{"compound": "W5Si3(100) [I4/mcm]/SiC2N4(100) [Pn-3m] stack", "method": "r2SCAN+rVV10", "shortest nearest-neighbor distance across the interface [angstrom]": 2.05, "interface dipole [eV]": 0.405}
{"compound": "Ca2Ta2O7(100) [Fd-3m]/SiO2(001) [P4_12_12] stack", "method": "r2SCAN+rVV10", "shortest nearest-neighbor distance across the interface [angstrom]": 1.60, "interface dipole [eV]": -2.55}
{"compound": "Cr2AlC(0001) [P6_3/mmc]/WS2(0001) [P6_3/mmc] stack", "method": "r2SCAN+rVV10", "shortest nearest-neighbor distance across the interface [angstrom]": 2.26, "interface dipole [eV]": 0.209}
{"compound": "ScSe(100) [Fm-3m]/TiNiSn(100) [F-43m] stack", "method": "r2SCAN+rVV10", "shortest nearest-neighbor distance across the interface [angstrom]": 2.41, "interface dipole [eV]": -0.479}